With r2SCAN+rVV10, we obtain for hexagonal SrPtSb(10-11) surface [P-6m2] (terminated by Sb over Sr) a work function of 4.10 eV.
With r2SCAN, we obtain for tetragonal Sr4ZnIn3(110) surface [P4/mmm] (terminated by Sr4ZnIn3 over Sr4ZnIn3) a surface energy of 0.60 J/m².
Calculations on S on Zn's site in Zn5SeS4 [I-4m2] (site 4e at 0 0 0.2) with r2SCAN with HSE06 band edges yield a transition level above valence band (-1/-2) of 2.04 eV and a transition level below conduction band (-1/-2) of 1.00 eV.
With HSE06, we obtain for baddeleyite-type titanium dioxide(100) surface [P21/c] (terminated by O over Ti, from the bulk band edges) an electron affinity of 4.91 eV. In experiments on TiO2 (phase not stated), the electron affinity is 4.1 eV.
Calculations on Te as a dilute alloying solute in MAX-phase chromium aluminum carbide with r2SCAN (remark: it replaces Al; with a chemical potential of -0.51 eV for the replaced atom) yield a heat of solution from its element of 1.52 eV.
With HSE06, we obtain for the (0001) surface of Rb3V2Br9 [P63/mmc] (ending in Rb over 3 Br, from the bulk band edges) an electron affinity of 4.57 eV.
Calculations on a hydrogen interstitial defect (H_i) in 2H-tungsten diselenide [P63/mmc] with HSE06 yield a transition level above valence band (+1/0) of 1.15 eV and a transition level below conduction band (+1/0) of 0.37 eV.
With r2SCAN+rVV10, we obtain for rhombohedral Na2TeBr6 [R-3] a volume of 30.6 Å³ per atom.